Calculated properties

Crystal  Case  Functional  Remark  Result
amorphous InGaZnO4 with a low mass density of 5.53 g cm⁻³  O atom (bonded to 1 In, 1 Ga and 2 Zn at 1.80 to 2.29 Å), quenched, defect-free, sample ID 1  r²SCAN  such values missed their lab check; a learned potential made the glass; the sign means little, as η is near 1  quadrupole coupling C_Q of ¹⁷O 2.28 MHz; field-gradient asymmetry η 0.97
amorphous InGaZnO_x (In/Ga/Zn molar ratio 4/1/1)  O atom (bonded to 3 In and 1 Ga at 1.91 to 2.47 Å), quenched, defect-free, sample ID 2  HSE06 on r2SCAN geometries  such values missed their lab check; a learned potential made the glass; the sign means little, as η is near 1  quadrupole coupling C_Q of ¹⁷O 2.75 MHz
amorphous In-Ga oxide (In:Ga = 2:1)  O atom (bonded to 2 In and 1 Ga; 3.45 Å from the defect) at an O vacancy holding one H (charge +1; as H on metal; the missing O was bonded to 3 In and 1 Ga; nearest metals In at 2.1 Å, Ga at 2.1 Å, In at 2.4 Å, In at 2.6 Å and In at 3.3 Å)  LAK on r2SCAN geometries  such values missed their lab check; a learned potential made the glass  quadrupole coupling C_Q of ¹⁷O 4.18 MHz
amorphous InGaZnO_x (In/Ga/Zn molar ratio 3/1/2)  O atom (bonded to 2 In and 1 Ga at 1.85 to 2.22 Å), quenched, defect-free, sample ID 7  LAK on r2SCAN geometries  such values missed their lab check; a learned potential made the glass  quadrupole coupling C_Q of ¹⁷O 4.48 MHz
non-crystalline In-Ga oxide of metal composition In:Ga = 1:1  O atom (bonded to 1 In and 3 Ga; 2.64 Å from the defect) at interstitial H (charge -1; as H on metal; nearest metals Ga at 1.7 Å, Ga at 2.2 Å, In at 2.3 Å, In at 2.9 Å and Ga at 3.1 Å)  r²SCAN  such values missed their lab check; a learned potential made the glass; usually not the lowest form at this charge; includes a lasting rearrangement of the glass  quadrupole coupling C_Q of ¹⁷O 2.74 MHz; field-gradient asymmetry η 0.83
non-crystalline In-Zn oxide of metal composition In:Zn = 1:1  O atom (bonded to 2 In and 3 Zn; to 2 In and 2 Zn without the defect; 3.15 Å from the defect) at interstitial H (charge -1; as a hydroxyl; nearest metals Zn at 2.3 Å, In at 2.5 Å, In at 2.6 Å, In at 2.8 Å and In at 2.8 Å)  r²SCAN  such values missed their lab check; a learned potential made the glass; metals trap two of the electrons, and in HSE06 such forms are almost never as stable as charge +1; includes a lasting rearrangement of the glass  quadrupole coupling C_Q of ¹⁷O -2.56 MHz; field-gradient asymmetry η 0.18
non-crystalline In-Zn oxide of metal composition In:Zn = 1:3  O atom (bonded to 1 In and 2 Zn; to 2 In and 2 Zn without the defect; 1.74 Å from the defect) at an O vacancy (charge +2; the missing O was bonded to 1 In and 3 Zn; nearest metals Zn at 1.7 Å, In at 2.0 Å, Zn at 2.6 Å, Zn at 3.1 Å and Zn at 3.2 Å)  LAK on r2SCAN geometries  such values missed their lab check; a learned potential made the glass  quadrupole coupling C_Q of ¹⁷O 4.52 MHz
amorphous InGaZnO_x (In/Ga/Zn molar ratio 1/2/1)  O atom (bonded to 1 In and 2 Ga at 1.85 to 2.19 Å), quenched, defect-free, sample ID 3  r2SCAN with semicore states  such values missed their lab check; a learned potential made the glass  quadrupole coupling C_Q of ¹⁷O -4.75 MHz
amorphous In-Ga-Zn oxide (In:Ga:Zn = 2:1:2)  O atom (bonded to 1 In, 1 Ga and 2 Zn; 3.05 Å from the defect) at interstitial H (charge +1; as a hydroxyl; nearest metals Zn at 2.5 Å, Zn at 2.5 Å, Zn at 2.5 Å, In at 2.6 Å and In at 2.7 Å)  HSE06 on r2SCAN geometries  such values missed their lab check; a learned potential made the glass; the structure isn't a minimum in HSE06  quadrupole coupling C_Q of ¹⁷O -1.88 MHz
amorphous Ga2O3 (a-Ga2O3)  O atom (bonded to 3 Ga; 3.50 Å from the defect) at interstitial H (charge -1; as a hydroxyl; nearest metals Ga at 2.5 Å, Ga at 2.6 Å, Ga at 2.6 Å, Ga at 2.7 Å and Ga at 3.0 Å)  r²SCAN  such values missed their lab check; a learned potential made the glass; metals trap two of the electrons, and in HSE06 such forms are almost never as stable as charge +1  quadrupole coupling C_Q of ¹⁷O 5.16 MHz; field-gradient asymmetry η 0.39
non-crystalline In-Zn oxide of metal composition In:Zn = 5:1  O atom (bonded to 3 In and 1 Zn; 3.11 Å from the defect) at an O vacancy holding one H (charge +1; as H on metal; the missing O was bonded to 1 In and 2 Zn; nearest metals In at 1.8 Å, Zn at 2.1 Å, Zn at 2.7 Å, In at 3.6 Å and In at 3.6 Å)  r²SCAN  such values missed their lab check; a learned potential made the glass  quadrupole coupling C_Q of ¹⁷O -1.93 MHz; field-gradient asymmetry η 0.56
amorphous In-Ga-Zn oxide (In:Ga:Zn = 5:1:3)  O atom (bonded to 2 In and 2 Zn; 2.69 Å from the defect) at an O vacancy holding two H (charge +2; as one H on metal and a hydroxyl; the missing O was bonded to 2 In and 1 Zn; nearest metals In at 2.0 Å, In at 2.1 Å, Zn at 2.3 Å, In at 3.2 Å and Zn at 3.3 Å)  HSE06 on r2SCAN geometries  such values missed their lab check; a learned potential made the glass  quadrupole coupling C_Q of ¹⁷O 3.59 MHz